compound  space group  system  theory  remark  surface energy [J/m2]
VSn2 (0001) surface  P6_422  t_film = 12.1 Å  DFT-LDA  doubtful: it includes the strain energy of another functional's geometry  1.2
Ca5Mg4Y (101) surface  P4/mmm  t_film = 7.6 Å  r2SCAN meta-GGA  -  0.7
MgTi4O8  F-43m  (001) surface, 4.2 Å film  r2SCAN meta-GGA  -  0.8
ScMn2Al5 (100) surface  I4/mmm  t_film = 5.9 Å  PET-OMat-S (machine-learned potential)  -  1.6
L12 Pt3Ag  Pm-3m  (311) surface, 5.9 Å film  DFT (PBEsol)  -  2.0
CaLa2O2 (100) surface  I4/mmm  t_film = 8.2 Å  MACE-MPA-0 (machine-learned potential)  -  0.4
HfNb2VC4 (100) surface  I4/mmm  t_film = 4.4 Å  r2SCAN meta-GGA  -  1.6
Nb4MoGe3 (101) surface  I4/mcm  t_film = 6.8 Å  HSE06 hybrid DFT  doubtful: it includes the strain energy of another functional's geometry  2.1